{"compound": "tetragonal Rh₄Ni", "space_group": "I4/m, No. 87", "system": "under 10 GPa pressure", "method": "r²SCAN", "volume per atom [Å³/atom]": 13}
{"compound": "hexagonal Nb₂CSb", "space_group": "P6₃/mmc, No. 194", "system": "same cell size and shape as Hf₂CSb", "method": "MACE-MPA-0 (machine-learned potential)", "remark": "without LO-TO splitting", "highest phonon wavenumber at q = 0 (without LO–TO splitting) [cm-1]": 415}
{"compound": "orthorhombic In₄AlN₄As", "space_group": "Imm2, No. 44", "method": "HSE06", "formation enthalpy [eV/atom]": 0.0}
{"compound": "monoclinic YLuTi₂N₂O₄", "space_group": "C2, No. 5", "method": "PBEsol", "volume per atom [Å³/atom]": 11}
{"compound": "cubic Pt₇Mg", "space_group": "Fm3̄m, No. 225", "method": "optB86b-vdW", "volume per atom [Å³/atom]": 15}
{"compound": "tetragonal In₂Ga₃N₅", "space_group": "I4̄m2, No. 119", "method": "r²SCAN", "formation enthalpy [eV/atom]": -0.4}
{"compound": "rhombohedral MoB₃", "space_group": "R3̄m, No. 166", "system": "+1.6% (0001) biaxial strain", "method": "HSE12s", "lowest zone-centre optic mode frequency (negative when imaginary) [cm-1]": 259.6}
{"compound": "IrRhCdAl", "space_group": "F-43m", "method": "LDA+SOC", "mean density of states in a window of roughly ±0.2 eV centred on EF [states/eV per atom]": 0.317, "mean magnitude of the group velocity on the Fermi surface [10⁵ m/s]": 7.129, "shear modulus (VRH average) [GPa]": 76.92, "Young's modulus (Voigt–Reuss–Hill average) [GPa]": 206.5, "single-crystal elastic constant C11 [GPa]": 296.1, "single-crystal elastic constant C12 [GPa]": 179.2}
{"compound": "trigonal Cd₂ZnTe₃", "space_group": "P3m1, No. 156", "system": "+1% (0001) biaxial strain", "method": "Stillinger-Weber (force field)", "volume per atom [Å³/atom]": 32}
{"compound": "tetragonal Hf₃ZrC₄", "space_group": "I4/mmm, No. 139", "method": "PBEsol", "formation enthalpy [eV/atom]": -1.0}
{"compound": "tetragonal LaY₄Cd", "space_group": "P4/mmm, No. 123", "method": "LDA", "mean density of states in a window of roughly ±0.2 eV centred on EF [states/eV per atom]": 1.440}
{"compound": "3R-MoSSe", "space_group": "R3m, No. 160", "method": "LDA", "calculated smallest valence-to-conduction band gap at the same k-point [eV]": 1.563}